Calculated properties

monoclinic Ni₇Li₃ (C2/m, monoclinic) was studied in DFT-PBEsol, where its mean distance d_avg of the 12 nearest atoms from the Li site equals 2.468 angstrom.
LiAuH2S2 (Pm) was studied in DFT-r2SCAN, where its mean distance d_avg of the 12 nearest atoms from the Li site equals 2.974 angstrom.
Within DFT-PBEsol, monoclinic Fe₂Au₆Li (C2/m, monoclinic) is found to have a mean distance d_avg of the 12 nearest atoms from the Li site of 2.770 angstrom.